When AlGa<sub>6</sub>YN<sub>8</sub> (No. 111) is calculated with r2SCAN meta-GGA, the formation energy is -0.8 eV per atom.